DFT results

When CdBe3S2Se2 (P3m1, trigonal) is calculated with GGA-PBE, the electron effective mass is 0.31 mₑ.